Within DFT-r2SCAN, a Ga atom (bonded to 4 O; 3.90 Å from the defect) at an O vacancy with one H 2.2 Å away (charge -1; as H on metal; the missing O was bonded to 2 Ga and 1 Zn; the metals nearest to the vacant site are Ga at 1.2 Å, Zn at 1.9 Å, Ga at 2.4 Å, Ga at 2.7 Å and Zn at 3.1 Å) in amorphous oxide of Ga and Zn in the atomic ratio 2:1 (remark: not checked against measurements; a learned potential made the glass; metals trap two of the electrons; without the cell's charged background, about 0.2 eV higher per unit of positive charge; with the core hole its sign may differ) is found to have an initial-state contribution to the Ga 1s binding energy shift from the average over Ga atoms in the defect-free film of -0.13 eV and an initial-state contribution to the Ga 1s binding energy shift, referenced to the same atom with no defect present of -0.07 eV.